[r2SCAN+rVV10] isolated Zn adatom at a close-packed step edge of Rh(100) (remark: this method missed its lab check on barriers; the program warned about an electronic state; the slab's magnetism may be an artefact): terrace hopping barrier, upper terrace = 0.680 eV, activation energy for adatom hopping along the foot of the step = 0.512 eV, downhill hopping barrier across the step, from the upper edge = 0.913 eV, ES barrier for descent by hopping, E_saddle(step) − E_saddle(terrace) = 0.314 eV, step-down diffusion barrier via atomic exchange, relative to the upper-edge site = 1.343 eV, E_ES (exchange), descent saddle relative to terrace saddle = 0.744 eV
[RPBE] isolated Ni adatom at a close-packed step edge of Pt(100) (remark: the same calculation in r2SCAN+rVV10 missed its lab check on barriers): terrace hopping barrier, upper terrace = 0.889 eV, activation energy for adatom hopping along the foot of the step = 0.623 eV, downhill hopping barrier across the step, from the upper edge = 0.940 eV, ES barrier for descent by hopping, E_saddle(step) − E_saddle(terrace) = 0.071 eV, step-down diffusion barrier via atomic exchange, relative to the upper-edge site = 0.817 eV, E_ES (exchange), descent saddle relative to terrace saddle = -0.051 eV
[RPBE] Ru monomer at an A step (square microfacet) on Os(0001) (remark: the same calculation in r2SCAN+rVV10 missed its lab check on barriers): terrace hopping barrier, upper terrace = 0.683 eV, activation energy for adatom hopping along the foot of the step = 1.323 eV, downhill hopping barrier across the step, from the upper edge = 0.827 eV, ES barrier for descent by hopping, E_saddle(step) − E_saddle(terrace) = -0.086 eV, step-down diffusion barrier via atomic exchange, relative to the upper-edge site = 1.153 eV, E_ES (exchange), descent saddle relative to terrace saddle = 0.240 eV
[r2SCAN+rVV10] a single Sn adatom at an A step (with a square microfacet) of Hf(0001) (remark: this method missed its lab check on barriers; the slab's magnetism may be an artefact): terrace hopping barrier, upper terrace = 0.207 eV, activation energy for adatom hopping along the foot of the step = 0.329 eV, downhill hopping barrier across the step, from the upper edge = 1.158 eV, ES barrier for descent by hopping, E_saddle(step) − E_saddle(terrace) = 0.908 eV, step-down diffusion barrier via atomic exchange, relative to the upper-edge site = 0.408 eV, E_ES (exchange), descent saddle relative to terrace saddle = 0.158 eV
[r2SCAN+rVV10] a single Ti adatom at a close-packed step of Ta(110) (remark: this method missed its lab check on barriers; functionals disagree on its spin; the slab's magnetism may be an artefact): terrace hopping barrier, upper terrace = 0.175 eV, activation energy for adatom hopping along the foot of the step = 0.303 eV, downhill hopping barrier across the step, from the upper edge = 1.339 eV, ES barrier for descent by hopping, E_saddle(step) − E_saddle(terrace) = 1.189 eV, step-down diffusion barrier via atomic exchange, relative to the upper-edge site = 0.596 eV, E_ES (exchange), descent saddle relative to terrace saddle = 0.446 eV
[PBEsol] Mn monomer at an A step (square microfacet) on Mg(0001) (remark: the same calculation in r2SCAN+rVV10 missed its lab check on barriers; the adatom is metastable, as it's lower once it enters or rearranges the surface): terrace hopping barrier, upper terrace = 0.020 eV, activation energy for adatom hopping along the foot of the step = 0.365 eV, downhill hopping barrier across the step, from the upper edge = 0.255 eV, ES barrier for descent by hopping, E_saddle(step) − E_saddle(terrace) = 0.260 eV, step-down diffusion barrier via atomic exchange, relative to the upper-edge site = 0.005 eV, E_ES (exchange), descent saddle relative to terrace saddle = 0.009 eV
[RPBE] isolated Fe adatom at a close-packed step edge of Mo(110) (remark: the same calculation in r2SCAN+rVV10 missed its lab check on barriers): terrace hopping barrier, upper terrace = 0.408 eV, activation energy for adatom hopping along the foot of the step = 0.452 eV, downhill hopping barrier across the step, from the upper edge = 0.854 eV, ES barrier for descent by hopping, E_saddle(step) − E_saddle(terrace) = 0.693 eV, step-down diffusion barrier via atomic exchange, relative to the upper-edge site = 0.830 eV, E_ES (exchange), descent saddle relative to terrace saddle = 0.668 eV
[r2SCAN+rVV10] Ir monomer at an A step (square microfacet) on Pd(111) (remark: this method missed its lab check on barriers; the adatom is metastable, as it's lower once it enters or rearranges the surface; functionals disagree on its spin; the slab's magnetism may be an artefact): terrace hopping barrier, upper terrace = 0.084 eV, activation energy for adatom hopping along the foot of the step = 0.716 eV, downhill hopping barrier across the step, from the upper edge = 0.725 eV, ES barrier for descent by hopping, E_saddle(step) − E_saddle(terrace) = 0.640 eV, step-down diffusion barrier via atomic exchange, relative to the upper-edge site = 0.022 eV, E_ES (exchange), descent saddle relative to terrace saddle = -0.063 eV